Calculated properties

When Y3ScO6 (#146) (temperature: 600, bands: hse06, carriers: holes, doping: 19) is calculated with strained cells' stresses (r²SCAN+rVV10), the longitudinal modulus, as AMSET was given it is 251 GPa.

We ran strained cells' stresses (r²SCAN+rVV10) on CsSnSe3 (#2) and found that its longitudinal modulus, as AMSET was given it is 28 GPa.

We ran strained cells' stresses (r²SCAN) on RbCuHfSe3 (#11) and found that its longitudinal modulus, as AMSET was given it is 63 GPa.

When tetradymite-type Bi2Te2Se (#166) (temperature: 600, bands: hse06, carriers: electrons, doping: 19) is calculated with strained cells' stresses (r²SCAN+rVV10), the longitudinal modulus, as AMSET was given it is 54 GPa.

When wurtz-stannite Cu2CdSiSe4 is calculated with strained cells' stresses (r²SCAN+rVV10), the longitudinal modulus, as AMSET was given it is 103 GPa.

We ran r²SCAN on Sr3As4 (#43) (temperature: 900, carriers: holes, doping: 19) and found that its longitudinal modulus, as AMSET was given it is 74 GPa.

We ran strained cells' stresses (r²SCAN) on K2Mg3SiP4 (#72) (temperature: 900, bands: hse06, carriers: holes, doping: 19) and found that its longitudinal modulus, as AMSET was given it is 46 GPa.

We ran strained cells' stresses (r²SCAN) on α-Mg2V2O7 (P21/c) and found that its longitudinal modulus, as AMSET was given it is 178 GPa.

When ScNbO2(SeO3)2 (#14) is calculated with strained cells' stresses (r²SCAN), the longitudinal modulus, as AMSET was given it is 74 GPa.

When Bi4Te3S3 (#160) (temperature: 600, bands: hse06, carriers: holes, doping: 19) is calculated with strained cells' stresses (r²SCAN+rVV10), the longitudinal modulus, as AMSET was given it is 58 GPa.

When LaAgOS (P4/nmm) (temperature: 900, bands: hse06, carriers: holes, doping: 19) is calculated with strained cells' stresses (r²SCAN), the longitudinal modulus, as AMSET was given it is 130 GPa.

When zinc-blende cadmium sulphide is calculated with strained cells' stresses (r²SCAN), the longitudinal modulus, as AMSET was given it is 83 GPa.

We ran strained cells' stresses (r²SCAN) on SrP3 (#12) and found that its longitudinal modulus, as AMSET was given it is 91 GPa.

We ran strained cells' stresses (r²SCAN) on cadmium germanium phosphide chalcopyrite and found that its longitudinal modulus, as AMSET was given it is 126 GPa.

When MgZnTeSe (R3m) is calculated with strained cells' stresses (r²SCAN), the longitudinal modulus, as AMSET was given it is 76 GPa.

When BeZnSi2As4 (#82) is calculated with strained cells' stresses (r²SCAN), the longitudinal modulus, as AMSET was given it is 154 GPa.

We ran strained cells' stresses (r²SCAN) on Cu2InGaTe4 (#82) and found that its longitudinal modulus, as AMSET was given it is 84 GPa.

When MgHfN2 (#141) is calculated with strained cells' stresses (r²SCAN), the longitudinal modulus, as AMSET was given it is 416 GPa.

We ran strained cells' stresses (r²SCAN) on CaGeTe2 (#6) and found that its longitudinal modulus, as AMSET was given it is 57 GPa.

When BaIn2Sb4 (#62) (temperature: 900, bands: hse06, carriers: holes, doping: 19) is calculated with strained cells' stresses (r²SCAN), the longitudinal modulus, as AMSET was given it is 61 GPa.

We ran strained cells' stresses (r²SCAN) on galena (lead(II) sulfide) (#225) and found that its longitudinal modulus, as AMSET was given it is 101 GPa.

We ran strained cells' stresses (r²SCAN+rVV10) on MoTeSe (#164) and found that its longitudinal modulus, as AMSET was given it is 87 GPa.

When strontium metaborate (#60) is calculated with strained cells' stresses (r²SCAN), the longitudinal modulus, as AMSET was given it is 128 GPa.

When ZnGa2GeN4 (#31) (temperature: 600, bands: hse06, carriers: holes, doping: 19) is calculated with strained cells' stresses (r²SCAN), the longitudinal modulus, as AMSET was given it is 337 GPa.